DFT results

Q: What does MACE-MPA-0 (machine-learned potential) give for a neutral vacant O site (Va_O) (site 1 of 4) in Ba2LaCu2TlO7 [Pmm2, orthorhombic] (26 atoms per supercell, pure elements as reference)?
A: The defect formation enthalpy ΔHf is 2.72 eV.

Task: estimate the GGA-PBEsol result for a (110)-oriented slab of FePt (thickness ~8 Å, Co replacing the outermost Fe atoms).
Answer: mean nearest-neighbour distance 2.540 angstrom, thickness t measured between outermost atomic centres 5.602 angstrom and substituent–host NN distance in the slab 2.520 angstrom

Task: estimate the SCAN result for Sc incorporated on the vanadium sublattice (Sc_V) in rock-salt VC (1 out of 16).
Answer: density of states within about 0.4 eV of the Fermi energy 0.526 states/eV per atom

Task: estimate the rev-vdW-DF2 result for a freestanding sheet of WMoO6 [Pmn21, orthorhombic] (2-layer-thick film).
Answer: electron effective mass m* 0.52 m0

Q: What does PET-OMat-S (machine-learned potential) give for W2MoPtTe8 [Pm, monoclinic] (remark: doubtful: it includes the strain energy of another functional's geometry)?
A: The mixing enthalpy with respect to P21/m WMoTe4 and P21/m WPtTe4 is 45.28 meV per atom.

Task: estimate the revPBE result for P substituting for O (next to 1 Ti) in HfTiO4 [P21/m] (1 in 32).
Answer: net spin magnetic moment per cell 1 μB and maximum atom-resolved spin moment 0.174 μB

Q: What does r²SCAN give for Cu incorporated on the Zn sublattice (Cu_Zn) (site 2 of 2) in MgCd3Zn2O6 [P3m1, trigonal] (Cu doping level: 16.7%)?
A: The a-axis lattice constant is 3.418 angstrom, the unit-cell parameter c is 16.67 angstrom, the doped-site bond distance d_avg, averaged over the 4 nearest neighbours is 2.017 angstrom and the lattice volume change on a per-atom basis is -0.181 %.

Q: What does GGA-PBE give for Sn2S3Se [Ima2, orthorhombic]?
A: The a-axis lattice constant is 7.611 angstrom, the lattice parameter b is 10.63 angstrom and the unit-cell parameter c is 7.485 angstrom.

Task: estimate the GGA-PBE result for Y2ScIn3N6 [Pm, monoclinic].
Answer: electron effective mass m* 0.29 m0

Q: What does GGA-PBEsol give for a neutral native Co interstitial (Co_i) in HfCoSi [Imm2, orthorhombic] (-0.75% biaxial strain in the (110) plane of the ordered structure, 24-atom supercell, referenced to the pure elements)?
A: The defect formation enthalpy ΔHf is -2.03 eV.

Q: What does revPBE give for L12 Ni3Fe?
A: The net spin moment is 1.20 Bohr magnetons per atom.
Experiment gives Ni3Fe (Pm-3m) a saturation moment per atom of 1.22 μB (single crystal, 300 K, atomically ordered, volume magnetization).

Q: What does r²SCAN+rVV10 give for the Ta4WTiC6(010) surface [C2/m, monoclinic] (9.4 Å thick film)?
A: The computed band gap is 0.00 eV.

Task: estimate the GGA-PBEsol result for Ge incorporated on the Al sublattice (Ge_Al) in CoAgAl2 [P4/mmm, tetragonal] ((001) biaxial strain ε∥ = -2.4% (ordered-cell indexing), 25% Ge).
Answer: a-axis lattice constant 2.786 angstrom, unit-cell parameter c 7.149 angstrom, doped-site bond distance d_avg, averaged over the 4 nearest neighbours 2.424 angstrom and lattice volume change on a per-atom basis 2.821 %

Q: What does r²SCAN+D3(BJ) give for a neutral Si-on-Ge antisite (site 3 of 4) in Ge4SnSiN8 [P1] (28-atom cell, from the pure elements) (remark: doubtful: it includes the strain energy of another functional's geometry)?
A: The defect formation enthalpy ΔHf is -2.36 eV.

Task: estimate the r²SCAN result for Al.
Answer: density of states within about 0.2 eV of the Fermi energy 0.359 states/eV per atom and Fermi-surface average of vF 15.46 10⁵ m/s

Q: What does GGA-PBE give for the TiHfCN(11-20) surface [R3m, rhombohedral] (9.5 Å thick film)?
A: The workfunction is 3.30 eV.

Task: estimate the BLYP result for CrMnB8 [C2/m].
Answer: computed band gap 0.00 eV

Task: estimate the GGA-PBEsol result for GaSn15Ge16 [I-43m, cubic].
Answer: a-axis lattice constant 12.17 angstrom

Q: What does PET-OMAD-S (machine-learned potential) give for the (010) surface of HfZr2TiN2 [Amm2] (11.4 Å film)?
A: The surface energy per unit area is 2.12 J m⁻².

Q: What does WC give for the Al5PAs4(11-20) surface [R3m, rhombohedral] (6.0 Å thick film) (remark: doubtful: it includes the strain energy of another functional's geometry)?
A: The surface energy per unit area is 0.88 J m⁻².

Q: What does GGA-PBEsol give for Sb incorporated on the Sn sublattice (Sb_Sn) in ZnSnO3 [R32, rhombohedral] (1 out of 8) (remark: doubtful: it includes the strain energy of another functional's geometry)?
A: The substitution energy E_sub is 1.50 eV.

Q: What does PBE+D3(BJ) give for TaNBr [P3m1]?
A: The formation energy per atom is -0.51 eV atom⁻¹.

Task: estimate the GGA-PBE result for Ta2NbC3 [P-3m1, trigonal].
Answer: density of states within about 0.4 eV of the Fermi energy 0.319 states/eV per atom

Q: What does LDA give for Hf3VO8 [Cm, monoclinic]?
A: The maximum atom-resolved spin moment is 0.695 μB.